Simulation summary

Tm4HfN5 (space group I4/m, No. 87); DFT (r2SCAN); phonon-limited resistivity at 300 K 17 μΩ cm
hexagonal WC (space group P-6m2, No. 187); DFT (r2SCAN); phonon-limited resistivity at 300 K 13 μΩ cm; vs measured: resistivity 19.2 μΩ cm (WC type)
Ni3Be2Si2 (space group R3m, No. 160); DFT (r2SCAN); phonon-limited resistivity at 300 K 8 μΩ cm
Sc3ZnAl7Ge (space group Pmmm, No. 47); DFT (r2SCAN); phonon-limited resistivity at 300 K 11 μΩ cm
SmNiB4 (space group Cmmm, No. 65); DFT (r2SCAN); phonon-limited resistivity at 300 K 29 μΩ cm
YCo2Si2 (space group P4/nmm, No. 129); DFT (r2SCAN); phonon-limited resistivity at 300 K 54 μΩ cm
BaC6 (space group P63/mmc, No. 194); DFT (r2SCAN); phonon-limited resistivity at 300 K 9 μΩ cm; vs measured: resistivity 3.85 μΩ cm (in the basal plane, 300 K, electrical conductivity, graphite intercalation compound)
HfNbBi2 (space group P21/m, No. 11); DFT (r2SCAN); phonon-limited resistivity at 300 K 23 μΩ cm
DyMgGa (space group P-62m, No. 189); DFT (r2SCAN); phonon-limited resistivity at 300 K 53 μΩ cm
Lu4Sc4OsIr7 (space group P-43m); DFT (r2SCAN); phonon-limited resistivity at 300 K 3 μΩ cm
SmNiB3C (space group I-42m, No. 121); DFT (r2SCAN); phonon-limited resistivity at 300 K 59 μΩ cm
PdGaO2 (space group P63/mmc, No. 194); DFT (r2SCAN); phonon-limited resistivity at 300 K 6 μΩ cm
Zr2Al5Si (space group P-4m2, No. 115); DFT (PBEsol); phonon-limited resistivity at 300 K 15 μΩ cm
Ti2NbSi (space group Cmcm, No. 63); DFT (r2SCAN); phonon-limited resistivity at 300 K 41 μΩ cm
Tm2Re3Os (space group P63/mmc); DFT (r2SCAN); phonon-limited resistivity at 300 K 59 μΩ cm
Li4C4Bi (space group R-3m, No. 166); DFT (r2SCAN); phonon-limited resistivity at 300 K 20 μΩ cm
Ba3Bi4O12 (space group Im-3m, No. 229); DFT (r2SCAN); phonon-limited resistivity at 300 K 48 μΩ cm
DyGaTe (space group P-3m1); DFT (r2SCAN); phonon-limited resistivity at 300 K 97 μΩ cm
Hf3Rh2Pd5Ag10 (space group P4/mmm); DFT (r2SCAN); phonon-limited resistivity at 300 K 21 μΩ cm
V2Au3N (space group P-3m1, No. 164); DFT (PBEsol); phonon-limited resistivity at 300 K 13 μΩ cm
Rb3Zn4As4Br (space group P4/mmm); DFT (r2SCAN); phonon-limited resistivity at 300 K 33 μΩ cm
Ti2SiN (space group P63/mmc, No. 194); DFT (PBEsol); phonon-limited resistivity at 300 K 12 μΩ cm
Pt4HgZn3 (space group P4/mmm, No. 123); DFT (PBEsol); phonon-limited resistivity at 300 K 4 μΩ cm
HfTiB4 (space group P6/mmm, No. 191); DFT (r2SCAN); phonon-limited resistivity at 300 K 6 μΩ cm
Nd2SbO (space group P4/nmm, No. 129); DFT (r2SCAN); phonon-limited resistivity at 300 K 45 μΩ cm
Y3SiSe2 (space group Immm, No. 71); DFT (r2SCAN); phonon-limited resistivity at 300 K 19 μΩ cm
TiV4B6 (space group Cmmm); DFT (r2SCAN); phonon-limited resistivity at 300 K 13 μΩ cm
Ca3N (space group P-3m1, No. 164); DFT (r2SCAN); phonon-limited resistivity at 300 K 9 μΩ cm
Ti3Ag7C2 (space group P-3m1, No. 164); DFT (r2SCAN); phonon-limited resistivity at 300 K 9 μΩ cm
CaMg2 (space group Fd-3m, No. 227); DFT (r2SCAN); phonon-limited resistivity at 300 K 9 μΩ cm
Ti2CO (space group R-3m, No. 166); DFT (r2SCAN); phonon-limited resistivity at 300 K 15 μΩ cm
NaNiGa2Al4 (space group P4/mmm, No. 123); DFT (r2SCAN); phonon-limited resistivity at 300 K 11 μΩ cm